First-principles data

compound & case & functional & remark & calculated mean energy of the second-lowest minority-spin Ge p level in the gap (above the valence band edge) [eV] & calculated bottom of the second-lowest minority-spin Ge p level in the gap (above the valence band edge) [eV] & calculated top of the second-lowest minority-spin Ge p level in the gap (above the valence band edge) [eV] & filling of the second-lowest minority-spin Ge p level in the gap [%] & share on Ge of the second-lowest minority-spin Ge p level in the gap [%] \\
\hline
P63mc phase of GaN incorporating 2.7×10²¹ Ge atoms per cm³ in place of 6.25% of its N atoms & regularly spaced neutral dopants, constrained to the pristine r2SCAN cell, no SO coupling & LAK on r2SCAN geometries & not checked against measurements; the valence band edge is ill-defined & 1.80 & 1.47 & 2.35 & 31 & 33 \\
P63mc phase of GaN incorporating 1.2×10²¹ Ge atoms per cm³ in place of 2.78% of its N atoms & regularly spaced neutral dopants, constrained to the pristine r2SCAN cell, no SO coupling & HSE06 on r2SCAN geometries & not checked against measurements & 2.01 & 1.93 & 2.14 & 20 & 31 \\